DFT results

We ran r2SCAN, intrinsic part, bands filled at 300 K on CaHf2P3 [P-3m1] and found that its r2SCAN spin Hall conductivity with spin polarization parallel to the spin current is 8 ħ/e S/cm and its spin Hall conductivity σ_SH from the r2SCAN meta-GGA is -29 ħ/e S/cm.